[DFT (r2SCAN)] La2Cu8AlIn (space group Immm): calculated bandgap = 0.00 eV
[HSEsol] GeNi3Pd2Si3 (space group Amm2): calculated bandgap = 0.00 eV
[hybrid DFT (HSE06)] AgCu9 (space group Pmmm), (110) surface, 4.2 Å film: calculated bandgap = 0.00 eV
[HSE12s] Ag6La5Sr (space group Cmmm), (100) slab, 8.0 Å film: calculated bandgap = 0.00 eV